According to LAK ΔSCF on r2SCAN geometries, a Hf atom (bonded to 5 O at 1.94 to 2.17 Å; 2.9 Å into the monoclinic HfO2(001) from the electrode's outer plane) in a stack of monoclinic HfO₂(001) film with TaN(001) top and bottom electrodes (remark: atoms' shifts narrowly missed their lab check; one small model of the interface; the stack has a lower, rebuilt form; a final state screened by an electron from the metal, up to 1 eV under the poorly screened one; the oxide's binding energies are probably too high) has a Fermi-referenced Hf 4f binding energy of the solid minus the vacuum-referenced value for HfF₄ gas of -8.62 eV.